Simulation summary

Sc3Ir2Zn (space group P4/mmm, tetragonal) was studied in r2SCAN, where its states at Fermi level with spin-orbit coupling equals 0.29 per eV per atom and its cohesive energy with spin-orbit coupling equals 5.27 eV/atom. Within r2SCAN+rVV10, Ba2ZnSbTe5 (space group Cmc21, orthorhombic) is found to have a states at Fermi level with spin-orbit coupling of 0.22 per eV per atom. Within r2SCAN, ZrAu6Zn (space group C2/m, monoclinic) is found to have a states at Fermi level with spin-orbit coupling of 0.35 per eV per atom. Hf4VZn3 (space group P4/mmm, tetragonal) was studied in r2SCAN, where its states at Fermi level with spin-orbit coupling equals 0.31 per eV per atom and its cohesive energy with spin-orbit coupling equals 4.35 eV/atom. Within r2SCAN, TaNb2W3Mo6 (space group Immm, orthorhombic) is found to have a states at Fermi level with spin-orbit coupling of 0.47 per eV per atom. TiFe2Pt9 (space group P4/mmm, tetragonal) was studied in r2SCAN, where its states at Fermi level with spin-orbit coupling equals 0.61 per eV per atom and its cohesive energy with spin-orbit coupling equals 5.51 eV/atom. Zr3VTe8 (space group C2/m, monoclinic) was studied in r2SCAN+rVV10, where its states at Fermi level with spin-orbit coupling equals 0.45 per eV per atom. Measurements on WB (tetragonal, I41/amd) find a cohesive energy of 7.73 eV per atom (atomization energy from thermochemical data at 298 K). Within r2SCAN, beta-WB is found to have a states at Fermi level with spin-orbit coupling of 0.39 per eV per atom and a cohesive energy with spin-orbit coupling of 7.24 eV/atom.